Computed values

We ran HSE06+D3 on C16H12N8Se2 in P-1 (at 3 GPa) and found that its average volume per atom is 9.3 Å³/atom.